DFT results

CsCl-type CoGa, under 6 GPa
functional: DFT-HSE06
calculated band gap E_g: 0.00 eV

Rb2CdF6 (space group Fm-3m)
functional: DFT-HSE06
remark: doubtful: a missing or small moment may come from starting with too little spin, or none
calculated band gap E_g: 0.00 eV